tetragonal Al4AsS3 (I4/mmm), +3.6% uniaxial strain parallel to [001] by HSEsol => calculated band gap 0.00 eV
cubic CsRbMg2Cl6 (Fm-3m) by LDA => mean electronic relative permittivity 3.122, long-wavelength refractive index (mean over directions) 1.767, birefringence (extraordinary less ordinary index) 0.000
BaLaNO (R3m), +0.5% biaxial strain in the (10-10) plane by TM => volume 19.8 Å³/atom
TiVSn2O8 (Immm) by r2SCAN => lowest optical phonon at the zone centre (negative if imaginary) -42.83 cm⁻¹
tetragonal LaLuNb2O8 (I-4) by PBEsol (remark: doubtful) => hole mass (harmonic mean over directions) 1.853 m_e
orthorhombic HfTi3C2N2 (Pmmm) by optB86b-vdW (remark: doubtful: it includes the strain energy of another functional's geometry) => formation energy -1.47 eV/atom
monoclinic Pb2Si3C3 (Pm) by PBEsol => calculated band gap 0.00 eV
MgZnIn (P-62m), on the lattice of MgZnAl by PBEsol => resistivity at 300 K 8.7 μΩ cm